Simulation summary

TaNi2Pd (Pmmn), (001) surface | BEEF-vdW, on RPBE's structures | adsorption energy of O by BEEF-vdW -1.93 eV | adsorption energy of C by BEEF-vdW 1.86 eV | adsorption energy of C less that of O by BEEF-vdW 3.78 eV
Nb29Se6S4 (C2/m, No. 12) | DFT (r2SCAN) | density 7.41 g/cm³ | energy above competing phases 22 meV/atom | cohesive energy 5.99 eV/atom | states at Fermi level 0.60 per eV per atom
(010) WAl3 surface (C2/m, No. 12) | DFT (r2SCAN) | surface energy 1.21 J/m²
In4SbP3 (I-42m, No. 121) | evGW0 | calculated band gap 0.99 eV
KSb3O8 (P-3m1, No. 164) | hybrid DFT (HSE06) | formation energy -1.36 eV per atom
Ni4VW3O16 (P2, No. 3), element: O, temperature: 1200, vacancies: 2 | PET-OMat, by classical dynamics | activation energy of O's diffusion with 2% of its sites empty, in dynamics under a universal potential 0.75 eV
BaAg2SiS4 (I-42m, No. 121), S vacancy | the study of a defect in DD-RSH-CAM (with r²SCAN+rVV10's lattice and size correction) | defect's donor level by DD-RSH-CAM, below the conduction-band bottom 2.20 eV | defect's acceptor level by DD-RSH-CAM, above the valence-band top 2.49 eV | distance of the anion vacancy's deepest level from a band edge, by DD-RSH-CAM 0.39 eV
KGd(CO3)2 (C2/c, No. 15) | DFT (r2SCAN) | volume 13.3 Å³ per atom